Calculated properties

| Crystal | Theory | Length of the first reactant's indium–fluorine bond undergoing reaction [Å] | Mayer bond order of the reacting In-F bond in the first reactant | Atomic charge of In in the first reactant from Hirshfeld population analysis [e] | Length of the reacting Si–H bond in the second reactant [Å] | Second-reactant Mayer bond order for the Si–H bond that undergoes reaction | q(Si) (Hirshfeld, second reactant) [e] |
|---|---|---|---|---|---|---|---|
| vapor-phase ligand metathesis of InF₃ with SiH(CH₃)₃ giving InHF₂ and SiF(CH₃)₃ | ωB97X-D3(BJ) | 1.92 | 0.91 | 0.99 | 1.49 | 0.94 | 0.36 |